r²SCAN run on orthorhombic ordered TiGe1.5Si0.5 [C2221], (130) slab finished: surface formation energy = 1.43 J/m²
PBEsol run on hexagonal Ti3WC4 [P63/mmc], (10-12) slab finished: surface formation energy = 3.12 J/m²
r²SCAN run on tetragonal Ag5BiF8 [I-4m2], (211) slab finished: surface formation energy = 0.45 J/m²
r²SCAN run on trigonal ZnTa2O6 [P321], (11-21) slab finished: surface formation energy = 1.01 J/m²
r2SCAN+rVV10 run on MgCrO4 [C2/m], (010) surface, no spin finished: surface formation energy = 0.65 J/m²
r²SCAN run on Sc3HfSiO4(AsO4)3 [P-4m2], (100) surface finished: surface formation energy = 0.77 J/m²
r²SCAN run on monoclinic Na7O2(PO4) [P21], (100) slab finished: surface formation energy = 0.53 J/m²
r2SCAN+rVV10 run on ThNi3 [Pmma], (201) surface, no spin finished: surface formation energy = 2.00 J/m²
r²SCAN run on Mn2FeAl4Si2 [I4/mmm], (110) surface, no spin finished: surface formation energy = 2.21 J/m²
r²SCAN run on cubic BeThO3 [Pm-3m], (210) slab (remark: may be polar) finished: surface formation energy = 1.66 J/m²
r2SCAN+rVV10 run on orthorhombic MgTaF7 [Imma], (101) slab finished: surface formation energy = 0.44 J/m²
r²SCAN run on tetragonal Mn4RuSiB2 [I4/mcm], (111) slab finished: surface formation energy = 2.38 J/m²
r²SCAN run on orthorhombic ordered Cd0.2Zn0.8O [Pna21], (100) slab finished: surface formation energy = 1.01 J/m²
r²SCAN run on tetragonal Mn2AlO6 [P42/mnm], (110) slab finished: surface formation energy = 0.86 J/m²
r²SCAN run on orthorhombic WP3 [Pnma], (301) slab finished: surface formation energy = 1.13 J/m²
r²SCAN run on tetragonal Hf3GeO8 [I-42m], (112) slab finished: surface formation energy = 1.52 J/m²
r²SCAN run on tetragonal Pd2Cu3Hg2 [I4mm], (110) slab finished: surface formation energy = 1.07 J/m²
r²SCAN run on V-phase Sc2AlSi2, (221) slab finished: surface formation energy = 1.45 J/m²
r²SCAN run on Ba2Cu2ThSe5 [C2/m], (31-1) surface finished: surface formation energy = 0.42 J/m²
r²SCAN run on orthorhombic SrCaSiO4 [Pnma], (001) slab finished: surface formation energy = 0.87 J/m²
r²SCAN run on rhombohedral Y2SnSb [R-3m], (10-11) slab finished: surface formation energy = 0.82 J/m²
r2SCAN+rVV10 run on hexagonal RbScO2 [P63/mmc], (0001) slab finished: surface formation energy = 0.81 J/m²
r2SCAN+rVV10 run on CaMgCd2S4 [Pc], (011) surface finished: surface formation energy = 0.59 J/m²
r²SCAN run on Y4Sb3O [P4/nmm], (110) surface finished: surface formation energy = 0.73 J/m²